Simulation summary

DFT (PBEsol) run on BaSc2ZrO6 (space group R32) finished: electron effective mass = 0.66 m₀
GLLB-SC run on ideal beta-cristobalite GeO2 (space group Fd-3m), at 1.5 GPa finished: electron effective mass = 0.36 m₀
DFT (PBE) run on AlNbO4 (space group P-4m2), at 4 GPa (remark: doubtful) finished: electron effective mass = 0.73 m₀
DFT (PBEsol) run on ZrSiC2 (space group P63mc) finished: electron effective mass = 0.21 m₀